Calculated properties

| Compound | Symmetry | Case | Theory | Result |
|---|---|---|---|---|
| karrooite (magnesium dititanate) | Cmcm | neutral O monovacancy (V$_\text{O}$), Wyckoff site 8f, x = 0, y = 0.05, z = 0.11, O-rich chemical potential | r²SCAN | formation energy 5.68 eV |
| Mo2SeS3 | P3m1 | Se on S's site, site 1b at 1/3 2/3 0.12, in the growth that favours it most | r²SCAN+rVV10 with HSE06 band edges | formation energy with Fermi level at valence band top (charge 0) -0.04 eV; formation energy with Fermi level at valence band top (charge -1) 1.54 eV |
| cubic scandia | - | Zr substitutional on Sc next to a Zr substitutional on Sc (Zr$_\text{Sc}$–Zr$_\text{Sc}$) | r²SCAN | binding energy (positive if they attract) (Zr_Sc(+1) + Zr_Sc(+1) → Zr_Sc–Zr_Sc(+2)) -0.26 eV; binding energy (positive if they attract) (Zr_Sc(-1) + Zr_Sc(+1) → Zr_Sc–Zr_Sc(0)) 0.64 eV; binding energy (positive if they attract) (Zr_Sc(-1) + Zr_Sc(0) → Zr_Sc–Zr_Sc(-1)) 0.41 eV; binding energy (positive if they attract) (Zr_Sc(-1) + Zr_Sc(-1) → Zr_Sc–Zr_Sc(-2)) 0.06 eV |
| (11$\bar{2}$) monoclinic potassium hydroxide surface | P2$_1$/c | H termination above O | r²SCAN | surface energy 0.25 J/m2 |
| wurtzite GaN | P63mc | Cd on Ga's site next to interstitial Be | HSE06 | net spin moment (charge +1) 0 μB |
| BeSnAsP | Cc | - | r²SCAN | formation energy -0.27 eV/atom |
| gamma-titanium aluminide | P4/mmm | interstitial Al diffusion, path: the easiest | r²SCAN on a learned potential's paths | migration barrier 0.22 eV |
| La$_2$MgRh$_{0.75}$Ti$_{0.25}$O$_6$ | P2$_1$/c | random-alloy phase | r²SCAN | mixing energy 0.5 meV/atom; interaction parameter 0.026 eV per shared site; net spin moment 0.08 μB/atom; density 6.59 g/cm³; volume above Vegard's law 0.0 % |